First-principles data

ordered Sn$_{0.5}$Ge$_{0.125}$Si$_{0.375}$ (P1, No. 1), neutral point defect V$_{\mathrm{Sn}}$ (next to 2 Si and 2 Sn), 32-atom cell by DFT-PBEsol => mean density of states in a window of roughly ±0.4 eV centred on E$_{F}$ 0.212 states/eV per atom
IrFe$_{2}$ (Cmcm, No. 63), (001) slab, 8.0 Å film by DFT-HSE06 (remark: not the ground state; doubtful) => work function φ 4.76 eV
CuFrAs (C2/m, No. 12), (110) slab, 11.9 Å film by DFT-PBEsol => work function φ 3.84 eV
Pt$_{2}$YMg (Fm$\bar{3}$m, No. 225), (110) slab, 7.0 Å film by SevenNet-l3i5 (machine-learned potential) => E$_{surf}$ 0.79 J m-2
AuCuF6 (P21/c), (010) surface, 5.5 Å film by DFT-r2SCAN => E$_{vac}$ − E$_{CBM}$ 8.54 eV
BiIn$_{2}$Sb (P4mm, No. 99) by DFT-PBEsol => computed energy band gap 0.00 eV
Bi$_{3}$La, thin film exposing the (100) face, about 9 Å thick ({110} on the underlying tetragonal axes), with Pb for the outermost Bi by v2-sregTM (remark: doubtful) => mean density of states in a window of roughly ±0.2 eV centred on E$_{F}$ 0.684 states/eV per atom
AgPt$_{3}$Ca$_{4}$ (R$\bar{3}$m, No. 166), (10$\bar{1}$0) slab, 4.3 Å film by DFT-HSE06 => mean density of states in a window of roughly ±0.2 eV centred on E$_{F}$ 0.357 states/eV per atom
TaPt5 (C2/m) by mBEEF => mean density of states in a window of roughly ±0.2 eV centred on E$_{F}$ 0.665 states/eV per atom
cubic Laves phase Co$_{2}$Ta by mBEEF => mean density of states in a window of roughly ±0.4 eV centred on E$_{F}$ 0.933 states/eV per atom, spin polarization P close to the Fermi level 22.08 %, largest on-site spin moment 1.360 Bohr magnetons
AlCu$_{2}$Ta (P4mm, No. 99), (110) slab, 8.0 Å film by r2SCAN+SOC => work function φ 4.46 eV
YNi2Al2 (I4/mmm), (100) surface, 7.9 Å film by DFT-HSE06 => computed energy band gap 0.00 eV